| crystal | symmetry | functional | result |
|---|---|---|---|
| C4H10I3NOPb | P2_12_12_1 | r²SCAN+rVV10 | bulk modulus B 13 GPa |
| RbHfTiN3 | Cmcm | DFT-r2SCAN | hole mass parallel to the c-axis 0.60 m0; mh* along a 0.73 m0; hole mass along the b-axis 0.82 m0 |
| Tl3TcF7 | Cm | DFT-HSE06 | computed VBM–CBM gap 3.85 eV |
| La4FeGa3O12 | P-1 | r²SCAN+U | gallium 4s occupation number per atom 0.5; occupied Ga 4s band center relative to the valence band maximum -6.30 eV; gallium 4p occupation number per atom 0.7; occupied Ga 4p band center relative to the valence band maximum -4.02 eV; oxygen 2p occupation number per atom 4.9; occupied O 2p band center relative to the valence band maximum -2.36 eV |